* reduced-density amorphous InGaZnO4 (ρ = 5.24 g cm⁻³), O atom (neighbours Zn at 1.88 Å (which has 3 O), Zn at 1.89 Å (4 O), Zn at 2.08 Å (4 O), In at 2.17 Å (5 O)), non-defective cell, melt-quench realization 1, spectrum broadened by 1 eV, photon energies calibrated using the experimental ZnO peak: r2SCAN with a full core hole (remark: such values missed their lab check; a learned potential made the glass) X-ray absorption onset E_onset at the O K edge (0.25 Mb criterion) 532.44 eV, spectral centroid Ec of the oxygen K-edge absorption in the range 528 to 548 eV 538.57 eV, energy position of peak 1 of 2 in the O K-edge X-ray absorption near-edge structure 534.2 eV, O K-edge NEXAFS peak energy (2nd peak out of 2) 536.1 eV